Crystal  Space group  Case  Theory  Result
Be3ZnS2Te2  P3m1, no. 156  -  WC  calculated smallest direct gap 0.825 eV
TlCu3Se2  C2/m, no. 12  +1.5% biaxial strain in the (001) plane  PBEsol  average volume per atom 19 A^3/atom